Computed values

r2SCAN+rVV10 gives the etch step *Ga + *NH2 + HCl(g) → *Ga-Cl + NH3(g) (HCl turning NH2 into NH3) on slab of GaN(10$\bar{1}$0) with one NH$_{2}$ adsorbed at each top-layer Ga site and one H at each top-layer N site (lateral cell size: 0.99 nm²) a post-reaction outward dipole of the simulation cell minus that of the pre-reaction surface (any gas-phase product excluded) of -0.21 e Å.
r2SCAN with semicore states predicts that an O atom (bonded to 2 In, 1 Ga and 1 Zn at 1.89 to 2.30 Å) in amorphous In-Ga-Zn-O (In:Ga:Zn = 2:1:3) (defect-free, melt-quenched sample 7) (remark: such values missed their lab check; a learned potential made the glass; the sign means little, as η is near 1) has a nuclear quadrupole coupling constant C_Q of ¹⁷O of 1.21 MHz.
r²SCAN gives the recoil ejection of SiF2(OH) from the surface of α-cristobalite SiO$_{2}$(101) (4.9 F/nm²) with 3.7 HF/nm² added (whole SiF$_{2}$(OH) group kicked along the outward surface normal, 1 Si–O bond to the surface, group's Si atom 1.03 Å below the topmost atom, 1.63 nm² cell, 0 K) a Si–O distance (bond to the surface, before recoil) of 1.63 Å, an initial Si-O bond length within the group of 1.61 Å, a mean internal Si-F bond length of the group before the kick of 1.58 Å, an initial O-H bond length within the group of 0.99 Å, a net charge of the group from Bader analysis before the impulse of 0.80 e and a net Bader charge of the kicked silicon atom prior to recoil of 3.24 e.
GGA-PBEsol gives the band of the C-H stretch of CH3 bonded to N (the lower in wavenumber of 2 such; one mode per cell) at the reacting site after the step SiMe3(NMe2) → SiMe3* + NMe2* on clean ($\bar{1}$11) facet of m-ZrO$_{2}$ (slab model with a cell area of 1.3 nm²) (remark: not checked against measurements; the product may have lower forms) an I$_{IR}$ per cell (E ⊥ surface) of 9.4 km/mol.
HSE06 on r2SCAN+rVV10 geometries gives wurtzite AlN with Mg on 16.7% of the cation sites and Ti on 16.7% of the cation sites ((0001) film at +1% biaxial strain, one quasi-random Al32Mg8Ti8N48 cell, uniform polarization reversal through the layered hexagonal structure) a calculated electronic band gap (at the transition state) of 1.45 eV.
LC-ωPBE-D3(BJ)/SMD//B3LYP-D4 predicts that low-k OSG Si-C scission by 2 HF (aqueous, cluster model Si(OSiH$_{3}$)(OH)$_{2}$-CH$_{3}$) (3 further explicit waters, etchant at 1 mol/L, its parts already together, a second alternative to the lowest path found, dissociative path) (remark: this method missed its lab check; rough, as a constrained structure stands in for a saddle) has a maximum Gibbs energy rise from the reactants or any minimum to a later transition state at 25 °C of 177.6 kJ mol⁻¹.
HSE gives the Mg–Si complex (Mg$_{\mathrm{Si}}$–Si$_{\mathrm{N}}$) in beta-silicon nitride (lowest-energy configuration for each charge state) (remark: not checked against measurements) a min eig(P$_{ij}$), elastic dipole tensor, q = +3, E$_{F}$ − E$_{VBM}$ = 0 (positive for expansion) of -13.2 eV, an intermediate principal value of the force dipole tensor (elastic dipole, positive for dilation of the crystal) in the +3 charge state, E$_{F}$ at the valence band top of 1.0 eV and a highest elastic dipole principal value for the defect with charge +3, Fermi level at the top of the valence band (expansion positive) of 15.9 eV.
r2SCAN+rVV10 gives a ferroelectric o-phase (Pca21) HfO$_{2}$ (001) layer between two grounded W (110) contacts (8 cation planes thick, bcc W strained to fit the film, abrupt single-domain model, polarization counted from cubic fluorite, with 1 O added for each outermost cation at its top interface, polarized toward the top interface, planes counted from the interface that the polarization points away from) (remark: not checked against measurements) a cation–anion polar displacement along the film normal in cation plane 2 of 0.27 Å, a cation–anion polar displacement along the film normal in cation plane 3 of 0.28 Å, a cation–anion polar displacement along the film normal in cation plane 4 of 0.28 Å, a cation–anion polar displacement along the film normal in cation plane 5 of 0.28 Å, a cation–anion polar displacement along the film normal in cation plane 6 of 0.28 Å and a cation–anion polar displacement along the film normal in cation plane 7 of 0.28 Å.
LAK on r2SCAN geometries predicts that a Zn atom (bonded to 5 O at 2.03 to 2.19 Å) in amorphous In-Ga-Zn-O (In:Ga:Zn = 1:3:2) (defect-free, melt-quenched sample 8) (remark: such values missed their lab check; a learned potential made the glass) has a C_Q(⁶⁷Zn) of 28.8 MHz.
PBEsol on HSE06 geometries gives C on O's site next to Ca on Al's site in α-Al2O3 (R-3c) (charge 0, spin 1/2, about C1 symmetry) (remark: this charge is never the stable one) an integrated spin density summed over all Al sites of 0.11 electrons, an integrated spin density summed over all C sites of 0.58 electrons, an integrated spin density summed over all Ca sites of 0.01 electrons and an integrated spin density summed over all O sites of 0.30 electrons.
transition-state theory on r2SCAN+rVV10 predicts that a lone Os adatom on the bare (010) face of NiSi (space group No. 62 in the Pnma setting, b shortest) (remark: this method missed its lab check on barriers; the thin slab distorts; the surface is metastable, as it has a lower form; the prefactor is assumed, and may be tenfold off) has a single-path hopping rate in the most favorable direction at 25 °C of 1.7e-15 s⁻¹, a single-path hopping rate in the most favorable direction at 100 °C of 5.7e-10 s⁻¹, a single-path hopping rate in the most favorable direction at 250 °C of 0.0011 s⁻¹ and a single-path hopping rate in the most favorable direction at 400 °C of 3.4 s⁻¹.
optB86b-vdW on r2SCAN geometries predicts that Hf migration by the vacancy mechanism in Au (Fm-3m) (on Au's site, paired with a vacancy of Au) (remark: not checked against measurements) has a barrier to long-range 3D migration of 1.46 eV, an energy of the highest solute–vacancy exchange transition state above the lowest-energy solute–vacancy pair of 1.46 eV and an impurity–vacancy binding energy (positive if attractive) of 0.05 eV.
r²SCAN gives the Cl_O defect in amorphous InGaZnO$_{4}$ with a low mass density of 5.53 g cm⁻³ (O site, original bond lengths Zn–O 2.07 Å, In–O 2.09 Å, In–O 2.15 Å, Zn–O 2.17 Å) (remark: a learned potential made the glass; not checked against measurements; one site in one model; includes a lasting rearrangement of the glass) a Fermi level, counted upwards from the conduction band minimum, at which the ion takes two electrons and parts into a neutral O vacancy and a distant ion (charge +1) of 0.58 eV.
r2SCAN+rVV10 on rescaled rev-vdW-DF2 geometries gives Ti_N in the outermost plane of the TiN(100) surface (structural relaxation displaces titanium from the site) (remark: the same calculation in rev-vdW-DF2 missed its lab check on pure metals; magnetic, but relaxed without spin; metastable, as the impurity lies lower away from the site) a substitution energy of Ti for N, Ti from solid Ti, N returned to gaseous NH$_{3}$ minus 3/2 H$_{2}$ of 5.00 eV.
optB88-vdW on rev-vdW-DF2 geometries gives an ordered monolayer of the phosphonic acid C7H9O3P (R-PO(OH)2 → RPO3H* + ½ H2, R = benzyl) on bare Ag(111) surface (Γ = 3.47 molecules nm⁻², 1/cell) (remark: not checked against measurements) a monolayer formation energy per molecule from the uncoated substrate and the vapor (negative values favorable) of -1.78 eV.
r2SCAN ΔSCF on r2SCAN+rVV10 geometries predicts that a surface Hf atom (bonded to 6 O; 2.3 Å below the adsorbate-free surface's top heavy atom) beside intact adsorbed hexafluoroacetylacetone (enol) on hydroxylated monoclinic HfO2(-111), with 2.3 terminal OH, 2.3 bridging OH and 2.3 H2O per nm² (coverage 0.76 per nm²) (remark: its lab check passed, but had no case like this; at best metastable, as a reacted form is lower; a bond of the surface opens; less sure for a transition metal in a compound) has a Hf 4f7/2 binding energy shift relative to the substrate peak of 0.07 eV, an initial-state contribution to the Hf 4f7/2 core-level shift relative to the substrate peak of 0.00 eV and a final-state term of ΔE$_{B}$(Hf 4f7/2) relative to the substrate peak of 0.07 eV.
transition-state theory on HSE06-D3(BJ)//r2SCAN+rVV10 predicts that the reaction SiH2Cl* → SiHCl* + H* (decomposition of an adsorbed fragment; the group's H moves to a surface Si atom that is three or more bonds from its site, and its Si atom bonds to a surface Si atom that is two bonds from its site) at the two atoms of one dimer (Si-SiH2Cl and Si-Cl) on otherwise clean Si(001)-2×1 (2.36 nm² cell) (remark: r2SCAN+rVV10 missed its lab check on barriers; a bare dimer is flat rather than buckled in some state; a spin crossing wasn't calculated; may be too high, as neighbouring dimers tilt alike at a saddle; the reference surface relaxed to a lower form) has a common logarithm of the reaction rate constant over the barrier (s⁻¹) at T = 400 °C of 5.1.
r2SCAN on r2SCAN+rVV10 geometries gives an N atom (bonded to 2 C and W, and to Ru of the surface) of intact adsorbed W(NtBu)2(NMe2)2 on bare Ru(0001) (coverage 0.63 per nm²) (remark: partly dissociated, with a bond stretched by over 18%; at best metastable, as a reacted form is lower) a N Bader charge (ground state) of -1.15 e, a final-state Bader charge of N, including the core-hole charge of -1.16 e and a core-hole-induced increase in the adsorbate's Bader electron count (overestimates CT) of 0.70.
r²SCAN predicts that N on C's site with added H near the interface of nitrided SiO2 on the polar faces of 4H-SiC (interface 1, nitrided SiO$_{2}$ against the Si face ((0001)) of 4H-SiC, 6.4 Å into the 4H-SiC) (remark: one site in one model; not checked against measurements) has an energy released on binding a free H atom with the Fermi level in the middle of the 4H-SiC band gap of 0.68 eV and an energy cost of removing the bound H as a free atom with E$_{F}$ at the conduction band edge of 4H-SiC of 1.99 eV.
r²SCAN gives BP:C (F-43m, [C] = 1.3×10²¹ cm⁻³, 3.12% of the B sublattice) (periodic neutral impurities, r2SCAN lattice of the undoped host, spin-orbit coupling neglected) (remark: not checked against measurements; the Fermi level is uncertain) an ε$_{F}$ − ε$_{c}$ of 0.229 eV.
HSE06+D3(BJ) gives an O vacancy near the interface of amorphous SiO$_{2}$ on single-layer MoS$_{2}$ (7.5 Å from interface 1 in a-SiO$_{2}$, coordinated by 2 Si) (remark: one site in one model; one charge is only metastable; this method missed its lab check; includes rebonding) a mass-weighted distortion ΔQ (+1/0) of 14.4 amu^½ Å.
r2SCAN ΔSCF on r2SCAN+rVV10 geometries gives a Cl atom (bonded to Al of the surface) of the adsorbed product of the step TaCl5 → TaCl4* + Cl* on clean Al(111) surface (adsorbed at an areal density of 0.91/nm²) (remark: not checked against measurements; the product may have lower forms) a ΔE$_{B}$(Cl 2p3/2) + Φ(adsorbate-free surface), relative to the average over 5 Cl bonded to Ta in gaseous TaCl$_{5}$ of -3.87 eV, an initial-state part of the Cl 2p3/2 shift (relative to Cl bonded to Ta in gaseous TaCl5, a mean over 5 such atoms, after adding the adsorbate-free surface's work function) of -1.89 eV and a final-state (screening) part of the Cl 2p3/2 shift (relative to Cl bonded to Ta in gaseous TaCl5, a mean over 5 such atoms, after adding the adsorbate-free surface's work function) of -1.98 eV.
PBEsol with a finer k-mesh on r2SCAN+rVV10 geometries gives a shorted capacitor of polar (Pca21) ZrO2 (111) between Ru(0001) electrodes (8 cation planes thick, hcp Ru strained to fit the film, abrupt single-domain model, polarization counted from cubic fluorite) (remark: the same calculation in HSE06 missed its lab check) a Schottky barrier for electrons Φ$_{Bn}$ (P away from the contact) of 1.38 eV, an electron Schottky barrier height with polarization pointing toward the interface of 1.60 eV, an E$_{F}$ − E$_{V}$ at the interface that the polarisation points away from of 2.44 eV and a hole Schottky barrier height with polarization pointing toward the interface of 2.21 eV.
r2SCAN+rVV10 gives the reaction Si-CH3 + H2S → Si-SH + CH4 of one molecule with one Si-CH3 bond in porous organosilica glass (SiCOH) with Me/Si = 2/3 (simulation cell: Si$_{27}$C$_{18}$O$_{45}$H$_{54}$) (at one 1.84 Å bond picked as typical, with the attacked Si bonded to O at 1.62, O at 1.62, O at 1.64 and C at 1.84 Å, and the leaving C to H at 1.09, H at 1.09, H at 1.09 and Si at 1.84 Å at angles of 111°, 111° and 111° to the bond) (remark: barely checked against measurements; the glass is a bond-switching model; probably about 0.2 eV too low, to judge by coupled cluster on molecules) an E$_{TS}$ (vs. free gas + empty glass) of 2.22 eV and a barrier to reaction from the molecule's energetically most favourable state beside the bond of 2.57 eV.